First-principles data

crystal; space group; theory; static dielectric constant; observed
Li3Sr2C6O6N6F; P63/m; r2SCAN; 8.4; -
β-Y2NCl3; -; r2SCAN; 8.2; -
ZnPSeS2; C2/m; r²SCAN and r²SCAN+rVV10; 14.1; -
iodargyrite (AgI); -; r²SCAN and r²SCAN+rVV10; 6.2; static permittivity 7 (β, wurtzite)
Cd4BeSe5; I-4; r²SCAN and r²SCAN+rVV10; 9.8; -
Mg3(BO3)F3; P63/m; r2SCAN; 5.5; -
alpha-Cs2CdI4; -; r²SCAN and r²SCAN+rVV10; 8.2; -
KSbP2Se6; P21; r²SCAN and r²SCAN+rVV10; 11.9; -